DFT results

t-Hf0.5Zr0.5O2:Lu (P42/nmc) with 6.25% Lu on the cation sublattice and 1.56% charge-compensating V_O on the O sublattice, epitaxially strained to the (111) plane of the polar phase at 0% biaxial strain, in its own lowest-energy orientation, single Hf15Zr15Lu2O63 SQS by PBEsol (remark: not checked against measurements) => mean optical permittivity 5.31
tetragonal (P42/nmc) Hf0.5Zr0.5O2 with Sr on 6.25% of the cation sites and compensating vacancies on 3.12% of the O sites, clamped to the polar phase's (001) plane at 0% biaxial strain, in its own lowest orientation, one quasi-random Hf15Zr15Sr2O62 cell by PBEsol (remark: not checked against measurements; the tetragonal cell is distorted, and is tetragonal only on average) => mean optical permittivity 5.19
polar Pca2₁ phase of Hf0.5Zr0.5O2 with 12.5 cat.% Ga and compensating vacancies on 3.12% of O sites, fully relaxed, single Hf14Zr14Ga4O62 SQS by r²SCAN (remark: not checked against measurements; the polar phase is strongly distorted) => mean optical permittivity 4.70
monoclinic (P21/c) ZrO2 with Nb on 12.5% of the cation sites and compensating vacancies on 3.12% of the cation sites, stress-free, one quasi-random Zr27Nb4O64 cell by LDA (remark: not checked against measurements) => mean optical permittivity 5.45
monoclinic (P21/c) HfO2 with Tm on 12.5% of the cation sites and compensating vacancies on 3.12% of the O sites, stress-free, one quasi-random Hf28Tm4O62 cell by PBEsol (remark: not checked against measurements) => mean optical permittivity 4.81
La,F-codoped polar orthorhombic HfO2 (Pca2₁) with La on 3.12% of cation sites and F on 1.56% of anion sites, fully relaxed, single Hf31LaO63F SQS by r2SCAN+rVV10 (remark: not checked against measurements) => mean optical permittivity 4.70
t-Hf0.5Zr0.5O2:B (P42/nmc) with 12.5% B on the cation sublattice and 3.12% charge-compensating V_O on the O sublattice, fully relaxed, single Hf14Zr14B4O62 SQS by r2SCAN+rVV10 (remark: not checked against measurements; the tetragonal cell is distorted, and is tetragonal only on average; the cell is held, and may deform if free) => mean optical permittivity 4.69
monoclinic (P21/c) HfO2 with Ce on 6.25% of the cation sites, with the dopants filling adjacent cation planes in turn, normal to the polar phase's b axis, stress-free, Hf30Ce2O64 cell by PBEsol (remark: not checked against measurements) => mean optical permittivity 5.12
polar Pca2₁ phase of Hf0.5Zr0.5O2 with 6.25 cat.% Cd and compensating vacancies on 3.12% of O sites, fully relaxed, single Hf15Zr15Cd2O62 SQS by r²SCAN (remark: not checked against measurements) => mean optical permittivity 4.81
lanthanum and gallium co-doped monoclinic Hf0.5Zr0.5O2 (P21/c) on 3.12% and 3.12% of cation sites respectively, with 1.56% of O sites vacant for charge compensation, fully relaxed, single Hf15Zr15LaGaO63 SQS by LDA (remark: not checked against measurements) => mean optical permittivity 5.11
t-Hf0.5Zr0.5O2:Sr (P42/nmc) with 3.12% Sr on the cation sublattice and 1.56% charge-compensating V_O on the O sublattice, epitaxially strained to the (001) plane of the polar phase at -3% biaxial strain, in its own lowest-energy orientation, single Zr16Hf15SrO63 SQS by PBEsol (remark: not checked against measurements) => mean optical permittivity 5.32
(Sc, Nb)-codoped t-ZrO2 (P42/nmc) with dopants on 12.5% and 12.5% of cation sites, respectively, fully relaxed, single Zr24Sc4Nb4O64 SQS by LDA (remark: not checked against measurements) => mean optical permittivity 5.69
tetragonal (P42/nmc) HfO2 with Ba on 9.38% of the cation sites and compensating vacancies on 4.69% of the O sites, stress-free, one quasi-random Hf29Ba3O61 cell by PBEsol (remark: not checked against measurements; the tetragonal cell is distorted, and is tetragonal only on average) => mean optical permittivity 5.02
vacancy-compensated Al-doped Hf0.5Zr0.5O2 (monoclinic, P21/c) with 12.5% Al on cation sites and 3.12% vacancies on O sites, fully relaxed, single Hf14Zr14Al4O62 SQS by r²SCAN (remark: not checked against measurements) => mean optical permittivity 4.51
polar orthorhombic (Pca21) ZrO2 with Gd on 12.5% of the cation sites, Ge on 6.25% of the cation sites and compensating vacancies on 3.12% of the O sites, stress-free, one quasi-random Zr26Gd4Ge2O62 cell by PBEsol (remark: not checked against measurements; the polar phase is strongly distorted) => mean optical permittivity 5.27
P21/c monoclinic ZrO2 doped with Ce on 12.5% of cation sites, dopants filling adjacent cation planes in turn, planes normal to b of the polar phase, Zr28Ce4O64 periodic cell, no epitaxial constraint, relaxed lattice by r2SCAN+rVV10 (remark: not checked against measurements) => mean optical permittivity 5.14
(In, Ta)-codoped t-HfO2 (P42/nmc) with dopants on 12.5% and 12.5% of cation sites, respectively, fully relaxed, single Hf24In4Ta4O64 SQS by LDA (remark: not checked against measurements; the tetragonal cell is distorted, and is tetragonal only on average) => mean optical permittivity 5.25
t-ZrO2:Ba (P42/nmc) with 3.12% Ba on the cation sublattice and 1.56% charge-compensating V_O on the O sublattice, epitaxially strained to the (111) plane of the polar phase at 0% biaxial strain, in its own lowest-energy orientation, single Zr31BaO63 SQS by LDA (remark: not checked against measurements) => mean optical permittivity 5.53
monoclinic (P21/c) Hf0.5Zr0.5O2 with Sc on 12.5% of the cation sites and Nb on 12.5% of the cation sites, stress-free, one quasi-random Hf12Zr12Sc4Nb4O64 cell by PBEsol (remark: not checked against measurements) => mean optical permittivity 5.35
P21/c ZrO2 co-doped with 6.25% La on the cation sublattice and 3.12% F on the anion sublattice, fully relaxed, single Zr30La2O62F2 SQS by PBEsol (remark: not checked against measurements) => mean optical permittivity 5.20
monoclinic (P21/c) ZrO2 with S on 6.25% of the anion sites, Zr32O60S4 periodic cell, no epitaxial constraint, relaxed lattice by r2SCAN+rVV10 (remark: not checked against measurements) => mean optical permittivity 5.40
monoclinic (P21/c) Hf0.5Zr0.5O2 with Ga on 9.38% of the cation sites and V on 9.38% of the cation sites, stress-free, one quasi-random Hf13Zr13Ga3V3O64 cell by PBEsol (remark: not checked against measurements) => mean optical permittivity 5.41
(Lu, Ta)-codoped t-ZrO2 (P42/nmc) with dopants on 6.25% and 6.25% of cation sites, respectively, fully relaxed, single Zr28Lu2Ta2O64 SQS by r²SCAN (remark: not checked against measurements) => mean optical permittivity 5.04
Ti-doped m-HfO2 (P21/c), 12.5 cat% Ti, fully relaxed, single Hf28Ti4O64 SQS by LDA (remark: not checked against measurements) => mean optical permittivity 5.28
charge-compensated La/Al co-doped polar orthorhombic HfO2 (Pca2_1) with La on 3.12% and Al on 3.12% of cation sites and vacancies on 1.56% of O sites, fully relaxed, single Hf30LaAlO63 SQS by r2SCAN+rVV10 (remark: not checked against measurements) => mean optical permittivity 4.70
t-HfO2:La (P42/nmc) with 12.5% La on the cation sublattice and 3.12% charge-compensating V_O on the O sublattice, epitaxially strained to the (111) plane of the polar phase at 0% biaxial strain, in its own lowest-energy orientation, single Hf28La4O62 SQS by r²SCAN (remark: not checked against measurements; the tetragonal cell is distorted, and is tetragonal only on average; nearer to cubic than to tetragonal) => mean optical permittivity 4.65
t-ZrO2:Gd (P42/nmc) with 6.25% Gd on the cation sublattice and 1.56% charge-compensating V_O on the O sublattice, epitaxially strained to the (111) plane of the polar phase at -2% biaxial strain, in its own lowest-energy orientation, single Zr30Gd2O63 SQS by r²SCAN (remark: not checked against measurements; the tetragonal cell is distorted, and is tetragonal only on average) => mean optical permittivity 4.98
Zn-Mo co-doped m-ZrO2 (P21/c), 3.12 cat% Zn and 3.12 cat% Mo, fully relaxed, single Zr30ZnMoO64 SQS by LDA (remark: not checked against measurements) => mean optical permittivity 5.46
polar orthorhombic (Pca21) Hf0.5Zr0.5O2 with Co on 3.12% of the cation sites and compensating vacancies on 1.56% of the O sites, stress-free, one quasi-random Zr16Hf15CoO63 cell by r2SCAN+rVV10 (remark: not checked against measurements) => mean optical permittivity 4.89
vacancy-compensated Sc-doped Hf0.75Zr0.25O2 (monoclinic, P21/c) with 6.25% Sc on cation sites and 1.56% vacancies on O sites, fully relaxed, single Hf23Zr7Sc2O63 SQS by r2SCAN+rVV10 (remark: not checked against measurements) => mean optical permittivity 4.61
C-doped m-Hf0.5Zr0.5O2 (P21/c), 3.12 cat% C, fully relaxed, single Zr16Hf15CO64 SQS by PBEsol (remark: not checked against measurements) => mean optical permittivity 5.03
polar orthorhombic (Pca21) Hf0.5Zr0.5O2 with Al on 6.25% of the cation sites and Ta on 6.25% of the cation sites, stress-free, one quasi-random Hf14Zr14Al2Ta2O64 cell by r2SCAN+rVV10 (remark: not checked against measurements) => mean optical permittivity 4.86